DFT results

HP3-SiS2(110) surface, 8.0 Å film by HSE06@PBE → ionization potential (IP) 7.52 eV
Ti2MoAl(110) surface (Fm-3m), 8.9 Å film by DFT (PBE) → electronic density of states near the Fermi level (within about 0.2 eV) 1.027 states/eV per atom
HfVO4(100) surface (Cmmm), 6.5 Å film by DFT (PBEsol) → magnetization M 0.17 μ_B/atom
Co5Pt(001) surface (P2/m), 6.1 Å film by DFT (PBEsol) → electronic density of states near the Fermi level (within about 0.2 eV) 1.410 states/eV per atom, spin polarisation in the vicinity of the Fermi level -78.24 %, maximum spin magnetic moment on a single atom 1.913 μ_B
ordered Sc0.25Al0.75N(010) surface (Cm), 6.4 Å film by PET-OMat-S (machine-learned potential) → E_surf 1.71 J m-2
Ca2AsCl (P3m1), neutral Va_Ca (4-fold site), under +1.5% of biaxial strain in the (0001) plane (on the ordered crystal's own axes), 36-atom cell by HSEsol (remark: doubtful) → theoretical maximum gap around the Fermi energy 1.415 eV, M_tot per cell 2 μ_B
L12 Ni3Fe(111) surface (Pm-3m), 8.2 Å film by WC → E_vac − EF 4.98 eV
VSnSSe3 (Cm), sheet, 2 layers by PBE+D3(BJ) (remark: doubtful) → E_vac − EF 5.56 eV
SrHfSb2Te2 (Pmm2), P_Te (13-fold site), under -0.75% of biaxial strain in the (100) plane (on the ordered crystal's own axes), 1 in 8 by DFT (PBEsol) → unit cell dimension a 4.193 Å, b lattice parameter 4.275 Å, unit cell dimension c 9.208 Å, average of the 13 shortest interatomic distances from the doping site 3.362 Å, per-atom volume change ΔV/V0 0.769 %
Sc2F3Br3 (R3), two-dimensional structure, 3 layers by DFT-LDA (remark: doubtful) → ionization potential (IP) 5.24 eV
CdHg2ZnTe4 (I-4), Bi substituting for Cd, 1 in 4 by DFT (PBEsol) → unit cell dimension a 6.442 Å, unit cell dimension c 12.89 Å, average of the 4 shortest interatomic distances from the doping site 3.024 Å, per-atom volume change ΔV/V0 2.535 %
MgCd2O3(10-10) surface (P-3m1), 5.6 Å film by DFT (PBE) → E_surf 1.13 J m-2